HfMo2 [Fd-3m], (111) top surface, current in that plane and perpendicular to [10-1], single crystal with fully diffuse surfaces by r²SCAN + a Boltzmann size-effect model (remark: not checked against measurements; its bulk resistivity comes from a calculation that missed its lab check) => resistivity at 295 K for a film thickness of 5 nm 21.6 μΩ·cm, resistivity at 295 K for a film thickness of 10 nm 17.0 μΩ·cm, resistivity at 295 K for a film thickness of 20 nm 14.5 μΩ·cm
gas-phase reaction Al(N(CH3)2)Cl2 → AlHCl2 + CH3NCH2 by CCSD(T)//PBE0-D3(BJ) (remark: the same calculation in ωB97M-V missed its lab check on main-group barriers; the saddle lies below the separated products) => ΔH‡ at 298 K for one step 167.5 kJ mol⁻¹
reaction SiBr* → Br* + Si* on Si/Ti-terminated C54-TiSi2(131) (axes a < b < c) by harmonic transition-state theory on rev-vdW-DF2 (remark: this method missed its lab check on barriers) => log10 of the rate constant of the forward reaction in s⁻¹ at 200 °C 11.3, log10 of the rate constant of the forward reaction in s⁻¹ at 300 °C 11.5, log10 of the rate constant of the forward reaction in s⁻¹ at 400 °C 11.7, common logarithm of the rate constant of the back reaction in s⁻¹ per site, at 300 °C and unit coverages -0.4
gaseous OsF5⁻, quintet, anion of: osmium pentafluoride by B2GP-PLYP-D3(BJ)//ωB97X-D3(BJ) => triplet energy relative to the quintet (without ZPE) 0.43 eV
perovskite phase of SrTiO₃, (001)-oriented film, in-plane lattice constants fixed to those of CaRuO₃, space group I4cm by DD-PBE0 on r²SCAN+rVV10 geometries (remark: not checked against measurements) => computed E_gap 3.7 eV
N on O's site in amorphous In-Ga oxide (In:Ga = 3:1), at an O site originally bonded to Ga at 1.97 Å, In at 2.12 Å, In at 2.19 Å, In at 2.32 Å by DD-PBE0 (remark: a learned potential made the glass; not checked against measurements, and a related check on crystals missed; one site in one model) => trap depth Ec − Et (+1/-1) 0.64 eV, trap level Et − Ev (+1/-1) 2.46 eV
formation of the CH₂⁺/CN⁻ ion pair in electron collisions with free CH₂CN molecules, parent molecule: cyanomethyl radical by r²SCAN-D4//ωB97X-D3(BJ) (remark: not checked against measurements) => thermochemical reaction threshold ΔE(0 K) 12.73 eV
amorphous phase of InGaZnO₄ (3 K/ps quench), O atom (bonded to 1 In, 2 Ga and 1 Zn; 3.74 Å from the defect) at an O vacancy holding one H (charge -1; as H on metal; the missing O was bonded to 3 In; nearest metals In at 1.6 Å, In at 2.1 Å, In at 2.2 Å, Ga at 2.9 Å and Ga at 3.5 Å) by r2SCAN meta-GGA (remark: such values missed their lab check; a learned potential made the glass; metals trap two of the electrons, and in HSE06 such forms are almost never as stable as charge +1) => ¹⁷O quadrupolar coupling constant C_Q -2.16 MHz, quadrupolar asymmetry 0.47